First-principles data

O_i point defect near the interface of a-HfO2 on a-In3GaZn2O8, d = 1.0 Å from interface 1 (a-HfO2 side), Hf_2O_1Zn_1 neighbour shell at q = +2, Hf_1In_1Zn_1 at q = -2 / HSE06 (remark: one site in one model; this method missed its lab check) / isotropic part of the 17O hyperfine tensor at the atom with the largest spin, charge state -1: -46.1 MHz
O_i point defect near the interface of a-HfO2 on a-In2O3, layer: amorphous In2O3, distance from interface 1: 1.4 Å, bonded atoms: 2 In + 1 O (charge +2), 4 In (charge -2) / HSE06 (remark: one site in one model; this method missed its lab check) / isotropic part of the 17O hyperfine tensor at the atom with the largest spin, charge state -1: -53.9 MHz